Calculated properties

Nb31Se4S4 in C2/m, no. 12; r²SCAN, with faces that a learned potential relaxed and DFT didn't; formation energy of a 5 nm nanoparticle from MLIP-relaxed slabs (no DFT relaxation): -0.211 eV/atom
Na3Li3Sb2 in P-3m1, no. 164; DFT-HSE06; theoretical energy band gap: 1.40 eV
CaCu3Pt4O12 in Im-3, no. 204; r²SCAN+U (remark: the magnetic order is undecided); largest site-resolved magnetic moment: 0.65 μB; magnetization: 0.17 T; energy of the lowest non-ferromagnetic order relative to the ferromagnetic state: 1 meV per magnetic atom
Ca3Y2Ge5 in Cmcm, no. 63; a learned potential, on a structure that the potential relaxed and DFT didn't; MLIP-relaxed volume (no DFT relaxation): 23.45 Å3/atom; MLIP formation energy (MLIP-relaxed structure, no DFT relaxation): -0.763 eV/atom; energy relative to competing phases from a machine-learning potential, on a geometry optimized with the potential but not with DFT: 30 meV per atom
B3 beryllium telluride; r²SCAN+rVV10; density: 5.06 g/cm^3; energy relative to the most stable decomposition products: -461 meV per atom; cohesive energy per atom: 3.66 eV/atom [experiment: density 5.09 g/cm³, cohesive energy 661 kJ/mol, or 3.43 eV per atom (heats of formation)]
Zr4W3Re5 in R-3m, no. 166; DFT-r2SCAN; incompressibility: 249 GPa
CaSe in P63/mmc; the study of doping limits (r²SCAN, against HSE06's band edges); p-type doping limit relative to the valence band maximum: -0.70 eV; depth of the n-type pinning level below the bottom of the conduction band: -0.47 eV; larger of the n-type and p-type doping limits: -0.47 eV
CoNiPt2 in I4/mmm; DFT-r2SCAN; density: 15.89 g/cm^3; energy relative to the most stable decomposition products: 4 meV per atom; cohesive energy per atom: 5.32 eV/atom; density of states at the Fermi level: 0.87 per eV per atom
Ta2ReZn in Fm-3m, no. 225; DFT-PBEsol; magnetization M: 0.00 μB per atom
Ba8Hf6O19 in P4/mmm, no. 123; DFT-r2SCAN; density: 7.82 g/cm^3; energy relative to the most stable decomposition products: 38 meV per atom; cohesive energy per atom: 6.74 eV/atom; density of states at the Fermi level: 0.03 per eV per atom
Li10PbHg5Sn4Te20 in I222, no. 23; r²SCAN+rVV10; modulus of rigidity: 11 GPa; elastic modulus (E): 28 GPa
Ni2Pd3 in C2/c, no. 15; DFT-r2SCAN; largest site-resolved magnetic moment: 1.07 μB; magnetization: 0.47 T; abs(P(EF)): 74 %; energy of the lowest non-ferromagnetic order relative to the ferromagnetic state: 34 meV per magnetic atom
Ag3BiF6 in P21/c, no. 14; r²SCAN+rVV10; electron effective mass for density of states calculations: 3.55 m₀; m*_DOS,h: 3.85 m₀; minimum interband spacing to the next-higher band over near-edge electron states: 0.15 eV; effective electron mass mn* in the direction of lowest mass: 1.72 m₀; heaviest principal electron mass: 3.69 m₀; abs(Ec↑ − Ec↓): 0.00 eV
Zr12Au4C9Bi6 in P-31m, no. 162, (0001) face; the study of adsorption in BEEF-vdW (on RPBE's structures); BEEF-vdW error estimate for E_ads(F): 0.36 eV
AsSeCl in P21/c, no. 14; r²SCAN+rVV10; magnetization M: 0.00 μB per atom
Hf2N2Te in P63/mmc, no. 194; DFT-r2SCAN; volume: 17.0 Å3/atom